{"compound": "the reaction Ru(dmpd)* → Ru(CH3C(CH2)CHC(CH2)CH2)* + H* on Ru(10-15)", "system": "dmpd: 2,4-dimethylpentadienyl", "method": "optB88-vdW//rev-vdW-DF2", "remark": "this method puts whole depositions too far uphill", "reaction energy relative to isolated adsorbed species, without coadsorbate interactions [eV]": -0.13}